{"formula": "Cs3Ag3Sb2", "sg": "#166", "xc": "r²SCAN+rVV10", "VB1–VB2 splitting [eV]": 0.13}
{"formula": "Na2PrSmSe4", "sg": "#10", "xc": "r²SCAN+rVV10", "VB1–VB2 splitting [eV]": 0.00}
{"formula": "C20H14F4I2N4O2", "sg": "#2", "xc": "r²SCAN+rVV10", "VB1–VB2 splitting [eV]": 0.22}
{"formula": "CaAu2(SO4)4", "sg": "C2/m", "xc": "DFT-r2SCAN", "VB1–VB2 splitting [eV]": 0.05}
{"formula": "Tl6O2Se", "sg": "P31m", "xc": "r²SCAN+rVV10", "VB1–VB2 splitting [eV]": 0.55}
{"formula": "cesium tetrafluoroaluminate (CsAlF4)", "sg": "#140", "xc": "DFT-r2SCAN", "VB1–VB2 splitting [eV]": 0.00}
{"formula": "Li6NClF2", "sg": "#12", "xc": "DFT-r2SCAN", "VB1–VB2 splitting [eV]": 0.06}
{"formula": "CsK2LaV2O8", "sg": "#11", "xc": "DFT-r2SCAN", "VB1–VB2 splitting [eV]": 0.00}
{"formula": "Rb4SnSiSe6", "sg": "#1", "xc": "r²SCAN+rVV10", "VB1–VB2 splitting [eV]": 0.01}
{"formula": "ternary skutterudite Rh2Ge3Se3", "sg": "R-3", "xc": "DFT-r2SCAN", "VB1–VB2 splitting [eV]": 0.92}
{"formula": "C12H24MgO2", "sg": "#2", "xc": "r²SCAN+rVV10", "VB1–VB2 splitting [eV]": 0.32}
{"formula": "Er2(SO4)3", "sg": "#60", "xc": "DFT-r2SCAN", "VB1–VB2 splitting [eV]": 0.00}
{"formula": "SmNiSb", "sg": "F-43m", "xc": "DFT-r2SCAN", "VB1–VB2 splitting [eV]": 0.00}
{"formula": "trichlorobiphenyl (C12H7Cl3)", "sg": "#9", "xc": "r²SCAN+rVV10", "VB1–VB2 splitting [eV]": 0.00}
{"formula": "Tl2ZrI2Cl4", "sg": "#12", "xc": "r²SCAN+rVV10", "VB1–VB2 splitting [eV]": 0.09}
{"formula": "NbBO4", "sg": "#82", "xc": "DFT-r2SCAN", "VB1–VB2 splitting [eV]": 0.00}
{"formula": "NaLiTe", "sg": "Pnma", "xc": "r²SCAN+rVV10", "VB1–VB2 splitting [eV]": 0.03}
{"formula": "K2NiTeO6", "sg": "#146", "xc": "r²SCAN+U", "VB1–VB2 splitting [eV]": 0.22}
{"formula": "Ba3GaO4F", "sg": "#140", "xc": "DFT-r2SCAN", "VB1–VB2 splitting [eV]": 0.00}
{"formula": "C4H16N10O6S", "sg": "P-1", "xc": "r²SCAN+rVV10", "VB1–VB2 splitting [eV]": 0.06}
{"formula": "Cs2PtTeO6", "sg": "#164", "xc": "DFT-r2SCAN", "VB1–VB2 splitting [eV]": 0.00}
{"formula": "Na3Li2AtO6", "sg": "#12", "xc": "DFT-r2SCAN", "VB1–VB2 splitting [eV]": 0.05}
{"formula": "RaSiH6", "sg": "R-3m", "xc": "DFT-r2SCAN", "VB1–VB2 splitting [eV]": 0.38}
{"formula": "GaAlP2", "sg": "#115", "xc": "DFT-r2SCAN", "VB1–VB2 splitting [eV]": 0.00}